First-principles data

formula; symmetry; case; functional; remark; result
beta-Ga2O3; C2/m; S on O's site next to interstitial H, charge +1, at a 3-fold site of O, C1 symmetry, local vibrational mode: the 2nd highest of 2, a bend or wag of H across its bond to O; r2SCAN meta-GGA; the structure may be metastable in r2SCAN; "fractional contribution of the defect's hydrogen atom to the kinetic energy of the mode 0.93; modal KE fraction (O neighbour, 0.98 Å from defect H) 0.05"
a-SiO2 functionalized with OH at 4.1 groups/nm²; -; "C atom (in a molecule with no bond to the surface; bonded to 2 H, C and S) of intact adsorbed BuSH, coverage 0.69 per nm²"; HSE06 ΔSCF on r2SCAN+rVV10 geometries; "not checked against measurements; one small patch, and a learned potential made the glass; the surface is metastable, as it has a lower form"; core-level C 1s binding-energy shift (relative to C bonded to 2 H, C and S in gaseous BuSH) 0.03 eV
thermal ALD of RuSi on Ru/Si-terminated CsCl-type RuSi(110) from Ru(chd)(CO)3, then SiH2I2; -; doses: 10 Pa for 2 s then 100 Pa for 10 s, with 5 s purges, chd: 1,3-cyclohexadiene; a mean-field microkinetic model on optB88-vdW//rev-vdW-DF2 (worse than guessing on published processes); "this model missed its lab check; growth from the precursor alone may be false; the model has no sink for the precursor's carbon, so any that stays limits growth; some by-products' volatility is assumed; unlimited, CVD-like growth from an endless supply of gas, off the film's composition, with solid C favoured"; "net areal density of Ru atoms added per cycle at 400 °C 5.0 atoms/nm²; net areal density of Si atoms added per cycle at 400 °C 7.4 atoms/nm²"
Si replacing Ru at the Σ7 (321) symmetric tilt boundary about [-111] in CsCl-type RuAl; -; substituting on the most compressed Ru site, one solute atom per 1.00 nm²; r2SCAN meta-GGA; not checked against measurements; energy change on moving the solute from a substitutional site in bulk RuAl to the segregation site -1.16 eV
β-Si3N4(0001) functionalized with NH2 at 6.0/nm² and NH at 6.0/nm²; -; band of the symmetric N-H stretch of weakly hydrogen-bonded NH2 bonded to Hf and Si (one mode per cell) at the reacting site before the step N-HfCl3* + NH3 → N-HfCl2(NH2)* + HCl (earlier: HfCl4 binds at N-H and loses Cl as HCl), 1.5 nm² cell; rev-vdW-DF2; -; mean internuclear distance r of the bonds taking part in the stretch 1.024 angstrom
shorted capacitor of monoclinic (P21/c) Hf0.5Zr0.5O2 (001) between Si-ended CoSi2(001) electrodes; -; 8 cation planes thick, ordered alloy, clamped to the polar phase's lattice, twofold axis a along the polar phase's long axis, fluorite-type CoSi2 strained to fit the film, abrupt single-domain model, at the wider of its two interfaces; r2SCAN+rVV10; "not checked against measurements; the electrode is strained by up to 5.1%"; "interfacial O–Si contact density (O in the film, Si in the electrode) 7.6 per nm²; smallest interatomic separation between film-side O and electrode-side Si 1.71 angstrom; average O(film)–Si(electrode) contact distance 1.73 angstrom; interfacial Hf–Si contact density (Hf in the film, Si in the electrode) 15.1 per nm²; smallest interatomic separation between film-side Hf and electrode-side Si 2.99 angstrom; average Hf(film)–Si(electrode) contact distance 3.09 angstrom"
fluorinated α-Al2O3(1-102), with 8.2 terminal F and 8.2 bridging F per nm²; -; recoil ejection of AlF from the surface, kick along the outward normal to the group AlF as a whole with ligands that it shared with its neighbours, which has 5 Al-O and 2 F-Al bonds to the surface and whose Al lies 3.19 Å below the highest atom, 1.22 nm² cell at 0 K, one trajectory after a recoil of 21.16 eV; r2SCAN molecular dynamics; -; "Δz(AlF, t = 59.94 fs) 3.56 angstrom; Δz(AlF, t = 72.04 fs) 4.02 angstrom; Δz(AlF, t = 87.09 fs) 4.54 angstrom; Δz(AlF, t = 105.87 fs) 5.01 angstrom; Δz(AlF, t = 122.83 fs) 5.50 angstrom; Δz(AlF, t = 140.15 fs) 6.01 angstrom"
Co(PF3)4 adsorbed on Co/Si-terminated CoSi(100) precovered with 12.8 Si per nm²; -; 1.56 nm² cell; rev-vdW-DF2; -; "Bader net charge Q_ads -0.29 e; ΔΦ (after minus before adsorption) 0.03 eV; highest harmonic vibrational frequency of the adsorbate 873 cm^-1"
reaction AlI* → Al* + I* on the Al/Sc-terminated Al3Sc(111) surface; -; -; harmonic transition-state theory on r2SCAN+rVV10//rev-vdW-DF2; the same calculation in rev-vdW-DF2 missed its lab check on barriers; "log10 k_fwd (s⁻¹) at 200 °C 10.3; log10 k_fwd (s⁻¹) at 300 °C 10.7; log10 k_fwd (s⁻¹) at 400 °C 11.0; 300 °C reverse rate constant per site at unit coverages, log10(k/s⁻¹) 9.0; log10 of the fraction of gas-phase collisions with the surface that lead to reaction at 300 °C 0.0"
amorphous In-Ga-Zn-O (In:Ga:Zn = 2:1:3); -; "O atom (neighbours Zn at 1.95 Å (which has 4 O), Zn at 2.01 Å (4 O), Zn at 2.08 Å (4 O), Ga at 2.10 Å (4 O); 2.51 Å from the defect) at an O vacancy (charge +1; the missing O was bonded to 2 In, 1 Ga and 1 Zn; nearest metals Ga at 1.8 Å, In at 2.3 Å, In at 2.4 Å, Zn at 2.5 Å and Ga at 3.2 Å)"; HSE06 on r2SCAN geometries; "not checked against measurements; a learned potential made the glass; it may ionize in a larger cell; this form is never the stable one in HSE06"; "¹⁷O isotropic hyperfine coupling constant -59.9 MHz; ¹⁷O hyperfine coupling A_xx (smallest-magnitude principal value) -53.3 MHz; principal ¹⁷O HFCC (middle in magnitude) -53.5 MHz; largest-magnitude ¹⁷O A-tensor principal component -72.8 MHz"
TaSi2(10-11); P6422, No. 181; outer planes as cut: Ta/TaSi/Si/Si at depths of 0.0/0.6/1.1/1.7 Å; RPBE//rev-vdW-DF2; not checked against measurements; surface energy γ (at mid-range chemical potentials) 2.69 J/m2
N on O's site in amorphous In-Ga-Zn oxide (In:Ga:Zn = 10:1:1); -; at an O site originally bonded to In at 2.07 Å, In at 2.10 Å, In at 2.16 Å; HSE06 hybrid DFT; "a learned potential made the glass; not checked against measurements, and a related check on crystals missed; a single hole may be bound too weakly; one site in one model"; "charge-state transition level (+/0) under the CBM 0.75 eV; charge-state transition level (0/−) under the CBM -0.41 eV; charge-state transition level (+/0) referenced to the VBM 1.36 eV; charge-state transition level (0/−) referenced to the VBM 2.52 eV"
B1 ZrN; -; Cr substituting for Zr; DFT (PBEsol); not checked against measurements; principal value of the isotropic elastic dipole tensor, P (positive = expansive) -9.2 eV
SiMe3(NEt2) adsorbed on Ru(0001), with a quarter layer of O in hcp hollows (2×2); -; coverage 0.99 per nm², intact; r2SCAN+rVV10; -; "sum of the net atomic Bader charges over the adsorbate 0.13 e; change in surface work function due to the adsorbate -1.16 eV"
diamond-cubic Ge; Fd-3m; Zr on Ge's site, at the measured lattice, charge 0, atom: Ge with 3 Ge at 2.41 to 2.53 Å and 1 Zr at 2.57 Å, 2.6 Å from the defect; r2SCAN meta-GGA; -; "ground-state partial charge on germanium from Bader analysis -0.33 e; Ge Bader charge variation ΔQ with respect to the perfect lattice -0.33 e"
clean W(110); -; inhibitor layer of (diethylamino)trimethylsilane (bound by SiMe3(NEt2) → SiC7H18N* + ½ H2), 1.48 nm² cell; optB88-vdW//r2SCAN+rVV10; "r2SCAN+rVV10 missed its lab check on layers' densities and losses; its electronic state is in doubt"; reaction energy per molecule for raising the grafting density from 2 to 2.7 nm⁻² 0.06 eV
anatase-phase TiO2 in which 1 Al and 1 V replace Ti atoms in a cell of 8 formula units; -; lowest arrangement found, stress-free, space group P2; r2SCAN+rVV10; not checked against measurements; "Al effective coordination number 5.9; max. Al displacement from ideal site 0.06 angstrom; average bond length at the V sites 1.863 angstrom; smallest nearest-neighbor distance around V 1.796 angstrom; V effective coordination number 5.8; max. V displacement from ideal site 0.11 angstrom"
amorphous In-Ga-Zn-O (In:Ga:Zn = 5:1:6); -; "Zn atom (bonded to 4 O; 3.99 Å from the defect) at an O vacancy holding one H (charge +1; as H on metal; the missing O was bonded to 4 In; nearest metals In at 1.9 Å, In at 2.3 Å, In at 2.3 Å, In at 2.4 Å and In at 3.8 Å)"; HSE06 on r2SCAN geometries; "such values missed their lab check; a learned potential made the glass"; ⁶⁷Zn C_Q -15.2 MHz
cyclo[C(CH2CH3)(SiH2)CHCHCHCH](a) → cyclo[C(CH2CH3)(SiH)CHCHCHCH](a) + H(a) step on a CoSi2(111) slab with Si termination; -; -; optB88-vdW//rev-vdW-DF2; the same calculation in rev-vdW-DF2 missed its lab check; forward activation barrier from the adsorbed reactant 0.05 eV
substrate-free HfO2 film 3 cation layers thick, cut parallel to the (111) plane of the monoclinic P21/c crystal; -; with 4 H2O taken up on each face per 49 Å² cell; r2SCAN on r2SCAN+rVV10 geometries; "not checked against measurements; sensitive to the arrangement of H"; absolute electrostatic potential energy difference between the vacuum regions on either side of the slab 0.00 eV
4H-SiC; -; Rh substituting for Si, 4H polytype, hexagonal (h) Si site, charge +1, no free-carrier scattering, averaged over directions; PBEsol (partly with r2SCAN force constants) + T-matrix and Boltzmann transport; "the same calculation in r2SCAN missed its lab check on dopants that give free carriers; the defect's scattering is probably a little low; rough, as it's largely extrapolated to long waves; from a small supercell, whose images affect the defect strongly"; phononic thermal conductivity at room temperature with 1 × 10²¹ defects per cubic centimetre 57.9 W m-1 K-1
Ti at the coincidence interface of Cu(111) with C-terminated 3C-SiC(-1-1-1); -; substituting for Cu 0.9 Å from the interface plane, one solute atom per 0.72 nm², matched at 13:9 surface cells, rotated by 13.9°, SiC strained by -1.4% and -1.4%; r2SCAN meta-GGA; "not checked against measurements; an idealized interface, with no sites tried inside the SiC"; impurity segregation energy with respect to the substitutional position in bulk Cu (negative = attractive) -1.15 eV
the aqueous equilibrium [In(C2H6O7P2)(OH)(H2O)3] ⇌ [In(C2H5O7P2)(OH)(H2O)3]⁻ + H⁺; -; ligand, in any protonation state: 1-hydroxyethane-1,1-diphosphonate; r2SCAN-D4/SMD//B3LYP-D4 with no outer waters and a literature proton hydration energy; "the same calculation in ωB97M-V/SMD missed its lab check; the method's mean absolute error on like measurements is 4.0 log units"; acidity constant pK_a at 25 °C 2.0
alpha-GaN; -; Ga vacancy defect neighboring As substituting for N, net spin 0 μB at charge -1 and 1 μB at charge -2; DD-r2SCAN; "the same atoms are lower as another defect; a lower electronic state was found; one charge is never the lowest (negative U); such values missed their lab check"; emission FWHM at 0 K for hole capture in charge state -2 0.35 eV
bare Cu(111); -; "reaction RuO4 → RuO3* + O* at a full inhibitor layer of pyrrole (bound by pyrrole → C4H4N* + ½ H2; 4.0 per nm²), 1.48 nm² cell"; rev-vdW-DF2//r2SCAN+rVV10; "not checked against measurements; the inhibitors move aside, over an unknown barrier"; reaction energy before product desorption, relative to the separated reactants -1.71 eV
gas-phase dissociative electron attachment e⁻ + InH2Ph → InH2⁻ + Ph; -; -; PBE0-D3(BJ)//ωB97X-D3(BJ); not checked against measurements; thermodynamic threshold (T = 0 K) 1.75 eV
the reaction CHCCHCCH* → CHCCH* + CHC* on Mo(321); -; -; rev-vdW-DF2; this method missed its lab check; forward activation barrier from the adsorbed reactant 0.81 eV
Si-Si bond-breaking attack of OH⁻(aq) on the SiH(SiH3)2-SiH3 cluster model of silicon; -; 3 further explicit waters, etchant at 1 mol/L, associative path; LC-ωPBE-D3(BJ)/SMD//B3LYP-D4; this method missed its lab check; "Gibbs energy of activation at 25 °C taken as the largest increase from the reactants or any preceding minimum 84.9 kJ/mol; common logarithm of the transition-state theory (TST) rate per bond per second in 1 molar etchant at 25 °C -2.1"
aqueous conversion of [BiF(OH)(H2O)3]⁺ (distorted square pyramidal, singlet) to [BiF(OH)(H2O)2]⁺ (seesaw, singlet); -; balanced by liquid water; ωB97M-V/SMD//B3LYP-D4 with no outer waters; not checked against measurements; standard Gibbs energy change (ΔG°, 25 °C) 1.9 kJ/mol
(2×1)-reconstructed Si(100) surface with each dimer atom capped by a single H; -; band of the bend of SiH bonded to three Si (2 modes per cell) at the reacting site before the step Si-H* + BCl3 → Si-BCl2* + HCl, 1.2 nm² cell; DFT (PBEsol); "not checked against measurements; rough, from few k-points"; total in-plane IR intensity per cell (both components added) 580 km/mol
Hf(NMe2)4 adsorbed on θ-TaN(0001), with a full layer of NH in the places of the next N; -; coverage 1.12 per nm², intact; r2SCAN+rVV10; an idealized termination; "shortest adsorbate-surface Hf(ads)···H(surf) contact (non-bonded) 3.40 angstrom; largest Hf-N bond length change, adsorbed minus free molecule 0.011 angstrom"
Ge dangling bond back-bonded to two Ge and one O near the GeO2/Ge(001) interface; -; 0.9 Å into the Ge from interface 1, total charge 0, reaction: Ge-H → bare Ge + H on a nearby anion; r2SCAN meta-GGA; "one path at one site in one model; not checked against measurements"; "forward reaction barrier 0.80 eV; energy of the transition state relative to the final state 0.05 eV; energy of reaction (final minus initial state) 0.75 eV"